{"compound": "Hg2MgSe3", "space_group": "#44", "system": "(010) face, 12.9-Å-thick slab", "method": "r²SCAN", "electron affinity (EA) [eV]": 4.86}
{"compound": "HfTa5Mo6", "space_group": "Immm", "system": "neutral Ta vacancy (site 3 of 3), 24-atom cell", "method": "GGA-PBEsol", "near-Fermi-level density of states (DOS, window half-width ≈ 0.4 eV) [states/eV per atom]": 0.975}
{"compound": "Ge4MoW", "space_group": "#65", "system": "(010) face, 4.1-Å-thick slab", "method": "r2SCAN+SOC", "work function φ [eV]": 4.61}
{"compound": "Ag3Au2", "space_group": "#71", "system": "(010) face, 4.1-Å-thick slab", "method": "r²SCAN", "average nearest-neighbour interatomic distance [Å]": 2.850, "slab thickness d between the centres of the outermost atoms [Å]": 2.390, "closest atom–atom distance [Å]": 2.841}
{"compound": "AuO2Rb5Te", "space_group": "#123", "method": "GGA-PBEsol", "static dielectric constant κ": 8.3}
{"compound": "Cd3Se4Sn", "space_group": "#121", "system": "Li at the Sn position, 1-in-4 replacement", "method": "GGA-PBEsol", "remark": "doubtful: the moment doesn't fit the electron count, so bands are partly filled on this k-mesh", "calculated maximum gap around the Fermi energy [eV]": 0.712, "calculated electronic gap between occupied and empty levels [eV]": 0.000}
{"compound": "Al3IrRh2", "space_group": "#123", "system": "(101) face, 11.3-Å-thick slab", "method": "HSE", "remark": "doubtful: it includes the strain energy of another functional's geometry", "surface energy σ [J/m²]": 2.58}
{"compound": "Pb6SSe4Te", "space_group": "#1", "system": "neutral S interstitial, 36-atom simulation cell, with respect to the elemental phases", "method": "r²SCAN", "formation energy E_f [eV]": 0.81}